Compound  Symmetry  Case  Functional  Remark  Result
MnCaCsCl6  C2  -  GW (G0W0@r2SCAN)  -  theoretical E_gap (HOMO-LUMO) 3.310 eV
FeSi-type RuSi  P213  Ni substituting for Si, 1 in 16  MN12-SX  doubtful: a hybrid seldom loses a moment, so this one has probably kept a false state from its start  theoretical E_gap (HOMO-LUMO) 0.164 eV; M_tot per cell 0.000 μ_B; largest local spin magnetic moment μ_spin 1.051 μ_B
beta-magnesium molybdate  C2/m  Sn_Mo defect (site 2 of 2), site fraction 1/4  DD-r2SCANH  -  theoretical E_gap (HOMO-LUMO) 3.793 eV; M_tot per cell 2 μ_B; largest local spin magnetic moment μ_spin 0.817 μ_B
PdTl2ClBr3  Amm2  -  SCAN  -  theoretical E_gap (HOMO-LUMO) 1.095 eV
Ni4Ti3Ge2Si2  C2/m  -  HSEsol  -  theoretical E_gap (HOMO-LUMO) 0.000 eV
chromium dinitride  P-6m2  V_Cr× defect, calculated in a cell of 36 atoms  HSE  -  theoretical E_gap (HOMO-LUMO) 0.000 eV
NiLaO6At  P312  O_i× defect, calculated in a cell of 27 atoms  GGA-PBEsol  doubtful: the cell isn't fully relaxed  theoretical E_gap (HOMO-LUMO) 0.000 eV
Sn2Ge5Si5  P-4m2  Cu_i× defect, calculated in a cell of 48 atoms  AM05  -  theoretical E_gap (HOMO-LUMO) 0.000 eV
Bi2Sb4S2Te7  P3m1  Sb_S× defect (6-fold site), calculated in a cell of 45 atoms  rVV10  -  theoretical E_gap (HOMO-LUMO) 0.000 eV
KC2N2I  C2/m  V_N× defect, calculated in a cell of 24 atoms  HSE  -  theoretical E_gap (HOMO-LUMO) 1.693 eV; M_tot per cell 1 μ_B; largest local spin magnetic moment μ_spin 0.610 μ_B
SnCdCu2Se3Te  Cm  Ni_Cu defect, with 12.5% nickel  r²SCAN  doubtful: the moment doesn't fit the electron count, so bands are partly filled on this k-mesh  theoretical E_gap (HOMO-LUMO) 0.000 eV
Ga3In2P3S3  Pm  V_Ga× defect (next to 3 P and 1 S), calculated in a cell of 33 atoms  GGA-PBEsol  -  theoretical E_gap (HOMO-LUMO) 0.000 eV
CuSr2O2At  R-3m  Ni_Cu defect, site fraction 1/4  PBEsol+U+SOC  -  theoretical E_gap (HOMO-LUMO) 1.263 eV
Ga2In5AsSb6  Cm  Al_Ga defect (next to 1 As and 3 Sb), site fraction 1/6  HSE  -  theoretical E_gap (HOMO-LUMO) 0.015 eV
Al7P5As2  R3m  V_As× defect (site 1 of 2), calculated in a cell of 56 atoms  HSE  -  theoretical E_gap (HOMO-LUMO) 0.000 eV
NiPtTi2Ge2  P-4m2  Ge_Ni× defect, calculated in a cell of 24 atoms  CAM-B3LYP  doubtful: the moment doesn't fit the electron count, so bands are partly filled on this k-mesh  theoretical E_gap (HOMO-LUMO) 0.000 eV; M_tot per cell 3.75 μ_B; largest local spin magnetic moment μ_spin 0.700 μ_B